Simulation summary

Task: estimate the r2SCAN meta-GGA result for nitrogen incorporated in place of oxygen in the amorphous InGaZnO4 network (on a threefold O site with Ga (1.85, 1.86 Å) and Zn (2.11 Å) neighbors in the defect-free host, Fermi energy at the conduction band edge, with respect to ½N2 and ½O2) (remark: a learned potential made the glass; not checked against measurements, and a related check on crystals missed; one site in one model; includes a lasting rearrangement of the glass).
Answer: energy required to form the defect in charge state +1 5.12 eV

Task: estimate the rev-vdW-DF2 result for Al(acac) adsorbed on Ru(10-11) (acac: acetylacetonate) (remark: this method missed its lab check).
Answer: formation energy referenced to solid Al and gas-phase CH4, H2O and H2 1.35 eV

Q: What does r2SCAN+rVV10//rev-vdW-DF2 give for Al(CH3)Cl_ads on molybdenum (111) (remark: the same calculation in rev-vdW-DF2 missed its lab check; some starts fell apart, so it may be short-lived)?
A: The formation energy referenced to solid Al and gas-phase CH4, HCl and H2 is -3.40 eV.

Q: What does RPBE//rev-vdW-DF2 give for OH_ads on rhodium (211) (remark: the same calculation in rev-vdW-DF2 missed its lab check)?
A: The ΔE_form (ref. H2O(g) and H2(g)) is -0.20 eV.